| compound | space group | measured | method | remark | E_form [eV/atom] |
|---|---|---|---|---|---|
| Pt7Eu3B2 | No. 166 | - | PBE+U | - | -0.80 |
| Ti2ScKO6 | No. 121 | - | SevenNet-0 (machine-learned potential) | - | -2.91 |
| LiAsBr4 | No. 166 | - | PET-MAD-S 1.6+D3(BJ) (machine-learned potential) | - | -0.74 |
| AlYO3 | No. 9 | AlYO3 (perovskite, Pnma): formation enthalpy -1813.4 kJ/mol (298 K) | r²SCAN+rVV10 | doubtful: it includes the strain energy of another functional's geometry | -3.55 |